Calculated properties

2H-WS2 (P63/mmc) / GFN1-xTB (tight binding) (remark: doubtful: it relaxed to a cell whose proportions differ from the given one's by over 8%) / C$_{33}$ 81.86 GPa / C$_{44}$ 12.38 GPa / Hill-averaged Poisson ratio 0.257
RuBiO$_{3}$ (R3c) / GGA-PBE / C$_{33}$ 135.3 GPa / C$_{44}$ 76.20 GPa
antimony sulfide (R$\bar{3}$m) / PBE+D3(BJ) / C$_{33}$ 40.77 GPa / C$_{44}$ 24.17 GPa
t-hafnia / GGA-PBEsol / C$_{33}$ 321.6 GPa / C$_{44}$ 24.29 GPa / Hill-averaged Poisson ratio 0.345 [expt.: HfO2 (phase not stated): Poisson's ratio = 0.25 (bulk value)]